SevenNet-0 (machine-learned potential) predicts that the point defect Zn_Al (next to 6 Al, 2 Cu and 4 Mo) in Al10CuNiMo4 (No. 47) (1 in 20) has an energy of substitution of 0.48 eV.

r²SCAN+SOC gives the point defect Hg_Zn in Zn2Pt3Mg3 (No. 193) (1 in 8) (remark: doubtful: it includes the strain energy of another functional's geometry) an energy of substitution of 0.89 eV.

MACE-MPA-0 (machine-learned potential) predicts that the point defect As_S (site 3 of 3) in Pb6S5Se (No. 47) (1 in 10) has an energy of substitution of 1.29 eV.

LDA gives the point defect P_N (next to 3 In, 2 Sc and 1 Y) in InScY2N4 (No. 25) (1 in 16) (remark: doubtful: it includes the strain energy of another functional's geometry) an energy of substitution of 2.24 eV.

HSE06 predicts that the point defect Si_O in barium tungstate (BaWO4) (No. 15) (1 in 16) has an energy of substitution of 7.41 eV.

vdW-DF-C09 predicts that the point defect Zn_In (6-fold site) in orthorhombic barium indate (1 in 8) (remark: doubtful: it includes the strain energy of another functional's geometry) has an energy of substitution of 1.71 eV.

r²SCAN gives the point defect Al_Ga in GaZn3O4 (No. 121) (1 in 4) an energy of substitution of -2.58 eV.

r²SCAN gives Ta substituting for Nb in NbRu2Ni (P4/mmm) (1 in 8) an energy of substitution of -0.23 eV.

r²SCAN+SOC predicts that the point defect Zr_Hf (next to 10 Hf and 2 Si) in Hf8Si (No. 139) (1 in 24) (remark: doubtful: it includes the strain energy of another functional's geometry) has an energy of substitution of -0.07 eV.

HSE06 gives Si substituting for Sb in Sr4Bi2Sb (I-42d) (1 in 4) an energy of substitution of 2.63 eV.

PBEsol predicts that Si substituting for As (site 1 of 3) in La2RhCo3As4 (C222) (1 in 12) has an energy of substitution of 0.10 eV.

HSE06 predicts that the point defect W_Nb in Nb4BSi (No. 124) (1 in 16) (remark: doubtful: the cells may differ in a second way, such as a distortion that only some of them made, so their differences needn't come from the stated change) has an energy of substitution of 0.54 eV.

HSE06 predicts that As substituting for Se (next to 6 Pb) in MgPb5SSe5 (P2/m) (1 in 10) has an energy of substitution of 1.74 eV.

r²SCAN gives the point defect Bi_Te (site 1 of 2) in Zn8S3Se3Te2 (No. 156) (1 in 6) an energy of substitution of 1.96 eV.

SOGGA predicts that the point defect Mn_Ir in PtCoIr (No. 107) (1 in 18) (remark: doubtful: it includes the strain energy of another functional's geometry) has an energy of substitution of -0.25 eV.

MACE-MPA-0+D3(BJ) (machine-learned potential) predicts that P substituting for O (next to 2 Al) in Sr3Al2O6 (I4/mmm) (1 in 24) has an energy of substitution of 7.70 eV.